With hybrid DFT (HSE06), we obtain for In₂Ga₄PAs₅ (P3m1, No. 156) an E_f of -0.40 eV/atom. With RPA@r²SCAN, we obtain for MgPdCuGa (F4̄3m, No. 216) an E_f of -0.45 eV/atom. Calculations on AuGa (I41/amd) with DFT (PBEsol) yield an E_f of -0.09 eV/atom. With DFT (r2SCAN), we obtain for ZrVC (I4̄2d, No. 122) an E_f of -0.49 eV/atom. With hybrid DFT (HSE06), we obtain for ZrAl₂Mn₃ (P4/mmm, No. 123) an E_f of -0.12 eV/atom. With DFT (PBEsol), we obtain for La₂Pd₂ZnHgGa₄ (C222, No. 21) an E_f of -0.65 eV/atom. Calculations on PbHgSSe (P3m1, No. 156) with PET-OMAD-S (machine-learned potential) yield an E_f of -0.35 eV/atom. With DFT (r2SCAN), we obtain for Hf₂Ti₂CN₃ (Pmm2, No. 25) an E_f of -1.71 eV/atom. Calculations on Sc₃Ag₂Zn (P4/mmm, No. 123) with vdW-DF-cx (remark: doubtful: it includes the strain energy of another functional's geometry) yield an E_f of -0.34 eV/atom. Calculations on KGaGeSeS3 (P1) with PBEsol+D3(BJ) yield an E_f of -0.80 eV/atom. Calculations on Be₂Zn₂STe₃ (Pmm2, No. 25) with DFT (PBEsol) yield an E_f of -0.44 eV/atom. With PET-OMat-S (machine-learned potential), we obtain for KNa₂CdH₅ (Immm, No. 71) an E_f of -0.09 eV/atom. With DFT (PBEsol), we obtain for ZrWAlC (P3̄m1, No. 164) an E_f of -0.36 eV/atom. Calculations on Zn3Hg2Te5 (R3m) with N12 yield an E_f of -0.28 eV/atom. Calculations on ScAlN₂ (R3̄m, No. 166) with PET-OMAD-S (machine-learned potential) yield an E_f of -1.67 eV/atom. With DFT (LDA), we obtain for In₂Ga₂S₃Se (P3m1, No. 156) an E_f of -0.62 eV/atom.